DFT results

single Ru atom on suspended graphene with a hexavacancy (one C6 ring missing) whose 6 rim atoms are each saturated with one H by rev-vdW-DF2 on r2SCAN+rVV10 geometries (remark: the same calculation in r2SCAN+rVV10 missed its lab check; a lower state that displaces an atom of the sheet isn't counted; a site away from the opening is lower) → binding energy (at its deepest site, against the free atom, positive if bound) 2.13 eV, energy relative to an adatom on the pristine sheet (at its deepest site) -0.30 eV
one Na atom on free-standing pristine monolayer h-BN, at 4% biaxial tension by r2SCAN+rVV10 (remark: this method missed its lab check) → binding energy (at its deepest site, against the free atom, positive if bound) 0.14 eV, energy relative to the free atom (at the transition state for passing through) 8.01 eV, energy relative to bulk Na (at its deepest site) 0.99 eV, energy relative to bulk Na (at the transition state for passing through) 9.14 eV
single O atom on freestanding 1L h-BN with one V_B defect by HSE06-D3(BJ) on r2SCAN+rVV10 geometries (remark: barely checked against measurements) → binding energy (at its deepest site, against the free atom, positive if bound) 5.16 eV, energy relative to ½ O2 (at its deepest site) -2.48 eV, energy relative to an adatom on the pristine sheet (at its deepest site) -3.76 eV
one Sr atom on free-standing monolayer 1H-WS2 with one S vacancy in the upper face by rev-vdW-DF2 on r2SCAN+rVV10 geometries (remark: the same calculation in r2SCAN+rVV10 missed its lab check) → binding energy (at its deepest site, against the free atom, positive if bound) 3.12 eV, energy relative to the free atom (at the transition state for passing through) 6.80 eV, energy relative to an adatom on the pristine sheet (at its deepest site) -2.27 eV, energy relative to an adatom on the pristine sheet (at the transition state for passing through) 7.65 eV
one Y atom on defect-free freestanding single-layer 1H-NbS2 by r2SCAN+rVV10 on rev-vdW-DF2 geometries (remark: this method missed its lab check; noisy, as this method makes the sheet falsely magnetic) → binding energy (at its deepest site, against the free atom, positive if bound) 7.02 eV, energy relative to the free atom (at the transition state for passing through) -2.16 eV
cubic Cu (Fm-3m, cubic), Mg-N pair (Mg on Cu's site and interstitial N), 4.05 Å pair in a 108-site cell, 1 host atom common to both first shells, N–Cu coordination number 6 by RPBE on rescaled r2SCAN geometries (remark: not checked against measurements) → binding energy (positive if they attract) 0.016 eV
single Re atom on unsupported graphene with a six-carbon pore, one hexagon in size, whose 6 pore-edge atoms are substituted by N by r2SCAN+rVV10 (remark: this method missed its lab check; a second code binds it more weakly) → binding energy (at its deepest site, against the free atom, positive if bound) 4.47 eV
one platinum atom on free-standing monolayer 1H-MoS2 with one molybdenum vacancy by RPBE on r2SCAN+rVV10 geometries (remark: the same calculation in r2SCAN+rVV10 missed its lab check) → binding energy (at its deepest site, against the free atom, positive if bound) 6.91 eV, energy relative to the free atom (at the transition state for passing through) -6.33 eV, energy relative to an adatom on the pristine sheet (at its deepest site) -4.78 eV, energy relative to an adatom on the pristine sheet (at the transition state for passing through) -4.19 eV
one Li adatom on unsupported graphene with a divacancy whose 4 edge carbons are replaced in alternation by N and O by r2SCAN+rVV10 (remark: this method missed its lab check) → binding energy (at its deepest site, against the free atom, positive if bound) 4.11 eV, energy relative to bulk Li (at its deepest site) -2.49 eV, energy relative to an adatom on the pristine sheet (at its deepest site) -2.72 eV
one Y atom on defect-free freestanding single-layer 1H-WS2 by r2SCAN+rVV10 (remark: this method missed its lab check) → binding energy (at its deepest site, against the free atom, positive if bound) 1.98 eV, energy relative to the free atom (at the transition state for passing through) 3.42 eV, energy relative to bulk Y (at its deepest site) 2.36 eV, energy relative to bulk Y (at the transition state for passing through) 7.76 eV
single Mo atom on S-deficient freestanding monolayer 1T-SnS2, one S atom removed from the top surface by RPBE on r2SCAN+rVV10 geometries (remark: the same calculation in r2SCAN+rVV10 missed its lab check; may not be converged) → binding energy (at its deepest site, against the free atom, positive if bound) 5.78 eV, energy relative to an adatom on the pristine sheet (at its deepest site) -2.12 eV
one Ir atom on suspended single-layer 1H-MoSe2 with two adjacent Se2 double vacancies, each an empty column by RPBE on r2SCAN+rVV10 geometries (remark: the same calculation in r2SCAN+rVV10 missed its lab check) → binding energy (at its deepest site, against the free atom, positive if bound) 5.53 eV, energy relative to the free atom (at the transition state for passing through) -4.97 eV, energy relative to an adatom on the pristine sheet (at its deepest site) -3.34 eV, energy relative to an adatom on the pristine sheet (at the transition state for passing through) -2.78 eV
one Sc atom on free-standing graphene with a six-atom hole (one ring) whose 6 rim atoms each carry one H by rev-vdW-DF2 on r2SCAN+rVV10 geometries (remark: the same calculation in r2SCAN+rVV10 missed its lab check) → binding energy (at its deepest site, against the free atom, positive if bound) 1.90 eV, energy relative to the free atom (at the transition state for passing through) -0.90 eV, energy relative to an adatom on the pristine sheet (at its deepest site) -0.35 eV, energy relative to an adatom on the pristine sheet (at the transition state for passing through) 0.65 eV
one copper atom on free-standing monolayer 1H-WS2 with one tungsten vacancy by HSE06+rVV10 on r2SCAN+rVV10 geometries (remark: the same calculation in r2SCAN+rVV10 missed its lab check) → binding energy (at its deepest site, against the free atom, positive if bound) 4.92 eV, energy relative to the free atom (at the transition state for passing through) -4.85 eV, energy relative to an adatom on the pristine sheet (at its deepest site) -3.96 eV, energy relative to an adatom on the pristine sheet (at the transition state for passing through) -3.89 eV
single Hf atom on freestanding monolayer 1H-MoSe2 with one Mo and three adjacent Se atoms removed from the upper face by RPBE on r2SCAN+rVV10 geometries (remark: the same calculation in r2SCAN+rVV10 missed its lab check) → binding energy (at its deepest site, against the free atom, positive if bound) 7.40 eV, energy relative to an adatom on the pristine sheet (at its deepest site) -5.93 eV
free-standing defect-free H-phase WSe2 monolayer with one Co adatom, at 6% biaxial tensile strain by RPBE on r2SCAN+rVV10 geometries (remark: the same calculation in r2SCAN+rVV10 missed its lab check) → binding energy (at its deepest site, against the free atom, positive if bound) 2.46 eV
Mo (Im-3m), F-O pair (F off-centre on a vacant Mo site and interstitial O), 108-site supercell, 2.58 Å apart, sharing no host neighbours, F beside 4 Mo, O beside 5 Mo by DFT-r2SCAN (remark: not checked against measurements; may include binding to the vacancy beside F; the interaction reaches far, so further shells and periodic images may matter) → binding energy (positive if they attract) 1.341 eV
one Ti atom on defect-free freestanding single-layer 1H-WSe2 by RPBE on r2SCAN+rVV10 geometries (remark: the same calculation in r2SCAN+rVV10 missed its lab check; a lower state that displaces an atom of the sheet isn't counted) → binding energy (at its deepest site, against the free atom, positive if bound) 1.11 eV
cubic Ag (Fm-3m, cubic), Ga-In pair (Ga on Ag's site and In on Ag's site), supercell size: 108 sites by RPBE on rescaled r2SCAN geometries (remark: the same calculation in r2SCAN missed its lab check on indium's pairs in Cu and Ag) → binding energy (of the most stable configuration found, positive if they attract) 0.015 eV
Al (Fm-3m), N-O pair (interstitial N and interstitial O), 108-site supercell, 2.44 Å apart, sharing 2 host neighbours, N beside 4 Al, O beside 4 Al by RPBE on rescaled r2SCAN geometries (remark: not checked against measurements; takes r2SCAN's k-mesh correction, which is too large for this functional; the interaction reaches far, so further shells and periodic images may matter) → binding energy (positive if they attract) -0.097 eV
one lead atom on free-standing monolayer 1H-MoS2 with one molybdenum vacancy by HSE06+rVV10 on r2SCAN+rVV10 geometries (remark: the same calculation in r2SCAN+rVV10 missed its lab check) → binding energy (at its deepest site, against the free atom, positive if bound) 4.56 eV, energy relative to the free atom (at the transition state for passing through) -3.52 eV, energy relative to an adatom on the pristine sheet (at its deepest site) -3.45 eV, energy relative to an adatom on the pristine sheet (at the transition state for passing through) -2.41 eV
Nb adatom on free-standing DV-graphene with 4 rim C atoms exchanged for N by r2SCAN+rVV10 (remark: this method missed its lab check) → binding energy (at its deepest site, against the free atom, positive if bound) 7.97 eV, energy relative to the free atom (at the transition state for passing through) -7.10 eV, energy relative to bulk Nb (at its deepest site) -1.21 eV, energy relative to bulk Nb (at the transition state for passing through) -0.34 eV, energy relative to an adatom on the pristine sheet (at its deepest site) -6.73 eV, energy relative to an adatom on the pristine sheet (at the transition state for passing through) -5.86 eV
one V atom on free-standing graphene with a 21.8° tilt boundary of pentagons and heptagons by r2SCAN+rVV10 (remark: this method missed its lab check) → binding energy (at its deepest site, against the free atom, positive if bound) 1.81 eV, energy relative to the free atom (at the transition state for passing through) 2.73 eV, energy relative to bulk V (at its deepest site) 3.10 eV, energy relative to bulk V (at the transition state for passing through) 7.64 eV, energy relative to an adatom on the pristine sheet (at its deepest site) -0.73 eV, energy relative to an adatom on the pristine sheet (at the transition state for passing through) 3.81 eV
one Sb atom on free-standing monolayer 1H-MoS2 with two S vacancies, one in each face and as close as they can be by HSE06+rVV10 on r2SCAN+rVV10 geometries (remark: the same calculation in r2SCAN+rVV10 missed its lab check) → binding energy (at its deepest site, against the free atom, positive if bound) 3.37 eV, energy relative to the free atom (at the transition state for passing through) -0.44 eV, energy relative to an adatom on the pristine sheet (at its deepest site) -3.07 eV, energy relative to an adatom on the pristine sheet (at the transition state for passing through) -0.14 eV
lone Hf atom on substrate-free pristine single-layer graphene by rev-vdW-DF2 on r2SCAN+rVV10 geometries (remark: the same calculation in r2SCAN+rVV10 missed its lab check) → binding energy (at its deepest site, against the free atom, positive if bound) 1.62 eV, energy relative to the free atom (at the transition state for passing through) 4.58 eV
single Zn atom on free-standing ML 1T-PtSe2 with a top-bottom Se vacancy pair at the shortest possible separation by r2SCAN+rVV10 (remark: this method missed its lab check) → binding energy (at its deepest site, against the free atom, positive if bound) 2.27 eV, energy relative to the free atom (at the transition state for passing through) -1.59 eV, energy relative to bulk Zn (at its deepest site) -0.58 eV, energy relative to bulk Zn (at the transition state for passing through) 0.10 eV, energy relative to an adatom on the pristine sheet (at its deepest site) -1.98 eV, energy relative to an adatom on the pristine sheet (at the transition state for passing through) -1.30 eV
one Zn atom on free-standing pristine monolayer GaSe by HSE06+rVV10 on r2SCAN+rVV10 geometries (remark: the same calculation in r2SCAN+rVV10 missed its lab check) → binding energy (at its deepest site, against the free atom, positive if bound) 0.16 eV, energy relative to the free atom (at the transition state for passing through) 1.93 eV
single Ti atom on free-standing ML 1T-PtSe2 with a top-bottom Se vacancy pair at the shortest possible separation by RPBE on r2SCAN+rVV10 geometries (remark: the same calculation in r2SCAN+rVV10 missed its lab check; a lower state that displaces an atom of the sheet isn't counted) → binding energy (at its deepest site, against the free atom, positive if bound) 5.71 eV
one Sr atom on free-standing graphene with a six-atom hole (one ring) whose 6 rim atoms are replaced by N by r2SCAN+rVV10 (remark: this method missed its lab check) → binding energy (at its deepest site, against the free atom, positive if bound) 7.91 eV, energy relative to bulk Sr (at its deepest site) -5.93 eV, energy relative to an adatom on the pristine sheet (at its deepest site) -6.66 eV
one antimony atom on free-standing monolayer 1H-WSe2 with one tungsten vacancy by rev-vdW-DF2 on r2SCAN+rVV10 geometries (remark: the same calculation in r2SCAN+rVV10 missed its lab check) → binding energy (at its deepest site, against the free atom, positive if bound) 3.58 eV, energy relative to the free atom (at the transition state for passing through) -1.15 eV, energy relative to an adatom on the pristine sheet (at its deepest site) -3.29 eV, energy relative to an adatom on the pristine sheet (at the transition state for passing through) -0.85 eV
isolated Ru atom on free-standing monolayer 1H-MoS2 stretched biaxially by 4%, with two closest-spaced S vacancies on opposite faces by rev-vdW-DF2 on r2SCAN+rVV10 geometries (remark: the same calculation in r2SCAN+rVV10 missed its lab check) → binding energy (at its deepest site, against the free atom, positive if bound) 6.08 eV, energy relative to the free atom (at the transition state for passing through) -5.13 eV, energy relative to an adatom on the pristine sheet (at its deepest site) -2.68 eV, energy relative to an adatom on the pristine sheet (at the transition state for passing through) -1.72 eV
one Ga atom on a free-standing trigonal-prismatic (1H) MoS2 monolayer missing one S atom from its upper face by r2SCAN+rVV10 (remark: this method missed its lab check) → binding energy (at its deepest site, against the free atom, positive if bound) 2.55 eV, energy relative to the free atom (at the transition state for passing through) 2.37 eV, energy relative to bulk Ga (at its deepest site) 0.48 eV, energy relative to bulk Ga (at the transition state for passing through) 5.40 eV, energy relative to an adatom on the pristine sheet (at its deepest site) -1.13 eV, energy relative to an adatom on the pristine sheet (at the transition state for passing through) 3.79 eV